Calculated properties

HfC (Fm-3m), dissolved Sn, rich limits set by the pure elements or spontaneous vacancies, ignoring other compounds by PBEsol on r²SCAN geometries (remark: the same calculation in r2SCAN missed its lab check) -> Hf-rich equilibrium activation enthalpy of diffusion via V_C, with its most stable site as the zero of energy 3.32 eV, C-rich equilibrium activation enthalpy of diffusion via V_C, with its most stable site as the zero of energy 6.97 eV
tungsten monocarbide (#187), Os impurity, rich limits set by the pure elements or spontaneous vacancies, ignoring other compounds by PBEsol on r²SCAN geometries (remark: the same calculation in r2SCAN missed its lab check; this route is in doubt) -> W-rich equilibrium activation enthalpy of diffusion via V_C, with its most stable site as the zero of energy 11.64 eV, C-rich equilibrium activation enthalpy of diffusion via V_C, with its most stable site as the zero of energy 13.11 eV
ZrC (Fm-3m), dissolved Ir, rich limits set by the pure elements or spontaneous vacancies, ignoring other compounds by RPBE on r²SCAN geometries (remark: the same calculation in r2SCAN missed its lab check) -> Zr-rich equilibrium activation enthalpy of diffusion via V_C, with its most stable site as the zero of energy 2.58 eV, C-rich equilibrium activation enthalpy of diffusion via V_C, with its most stable site as the zero of energy 5.21 eV